Computed values

With HSE12, we obtain for a ZnMgO2(100) slab (Pmma, #51) (t_film = 14.8 Å) a calculated band gap of 4.50 eV. Measurements on Mg0.5Zn0.5O (alloy) find a band gap of 4.5 eV (film, metastable solid solution). Calculations on BiNa2Rb (Fm-3m, #225) with HSE06 yield a calculated band gap of 0.39 eV. With PBEsol+DMFT, we obtain for Ag3RhSc2Mg2 (I4/mmm, #139) a calculated band gap of 0.00 eV. With HSE06, we obtain for NaLiO2 (P-6m2) a calculated band gap of 3.87 eV. Calculations on a thin (100)-oriented layer of IrY2Si2 (film thickness ~13 Å, plane indexed on the ordered lattice, La replacing the outermost Y atoms) with HISS+SOC yield a calculated band gap of 0.00 eV. With r²SCAN, we obtain for the (100) face of ScNi2B2C (scandium nickel borocarbide) (I4/mmm, #139) (t_film = 8.4 Å) a calculated band gap of 0.00 eV. Experimentally, bulk ScNi2B2C (I4/mmm) has a band gap of 0 eV (a metal, no gap). Calculations on the (100) surface of ScRhCuSi2 (I-4m2) (7.7 Å film) with HISS yield a calculated band gap of 0.00 eV. With HSE06, we obtain for ZrHfSi2O8 (I-4m2, #119) a calculated band gap of 6.62 eV. With r²SCAN, we obtain for a thin (110)-oriented layer of Pt2Hf3Sc (film thickness ~8 Å, plane indexed on the ordered lattice, Ti replacing the outermost Sc atoms) a calculated band gap of 0.00 eV. Calculations on Ca3V2O8 (tricalcium divanadate) (R-3m, #166) with MN12-SX yield a calculated band gap of 5.43 eV. Experimentally, Ca3V2O8 (R3c) has an optical gap of 3.5 eV (fundamental absorption boundary, optical absorption). With r²SCAN+rVV10, we obtain for a MnTa(110) slab (Pm-3m, #221) (t_film = 8.6 Å) a calculated band gap of 0.00 eV. With HSE06, we obtain for Al2RhNb (Cmmm, #65) a calculated band gap of 0.00 eV. Calculations on a CuPt4(101) slab (I4/m, #87) (t_film = 9.8 Å) with HSE06 yield a calculated band gap of 0.00 eV. With WC, we obtain for a (110) film of MnAu8Cu2 (about 8 Å thick (on the ordered crystal's own axes), with Hg for the outermost Au) a calculated band gap of 0.00 eV. Calculations on a GaCaI3(110) slab (C2/m, #12) (t_film = 6.5 Å) with TASK yield a calculated band gap of 4.29 eV. With HSE06, we obtain for CuYSe2 (P2/m, #10) a calculated band gap of 1.64 eV.